Calculated properties

| Compound | System | Functional | Remark | Minimum pseudocubic lattice parameter [angstrom] | Median of the three pseudocubic lattice parameters [angstrom] | Longest pseudocubic lattice parameter [angstrom] |
|---|---|---|---|---|---|---|
| P21/c ZrO2 co-doped with 3.12% La on the cation sublattice and 1.56% H on the anion sublattice | 0 GPa, Zr31LaO63H quasirandom supercell, single configuration | LDA | not checked against measurements | 5.102 | 5.194 | 5.246 |
| monoclinic (P21/c) ZrO2 with Se on 3.12% of the anion sites | fully relaxed Zr32O62Se2 supercell | r2SCAN+rVV10 | not checked against measurements | 5.157 | 5.251 | 5.300 |